With CCSD(T)//ωB97X-D3(BJ), we obtain for gaseous Al(SiH3)Cl (name: chloro(silyl)aluminium) (remark: not checked against measurements) a vertical ionization energy of 7.62 eV, an IP_ad of 6.79 eV, a VEA of 1.46 eV, an adiabatic electron affinity (EA_a) of 1.92 eV and a vertical photodetachment energy of the anion of 2.29 eV.